Calculated properties

According to HSE06, W on C's site in C (space group Fd-3m) (charge +1, spin 1/2, about D2d symmetry, nucleus: C with 4 C at 1.53 to 1.55 Å, 4.38 Å from the atom with the most spin, mean of 8 alike) has a principal ¹³C hyperfine value (smallest in size) of 0.95 MHz, a principal ¹³C hyperfine value (middle in size) of 1.00 MHz, a principal ¹³C hyperfine value (largest in size) of 1.68 MHz and a core-polarization part of the isotropic ¹³C hyperfine coupling of 0.01 MHz.